crystal & system & method & Bader charge on the reacting Y atom in the transition state [e] & Bader charge on the reacting O atom in the transition state [e] & Bader charge on the reacting Si atom in the transition state [e] & Bader charge on the reacting F atom in the transition state [e] \\
\hline
bare bixbyite Y2O3(111) & ligand transfer O* + SiF4 → O-SiF3* + F*, which hands F to a top Y atom (originally bonded to 5 O), 1.94 nm² cell & r²SCAN+rVV10 & 2.21 & -1.61 & 3.37 & -0.85 \\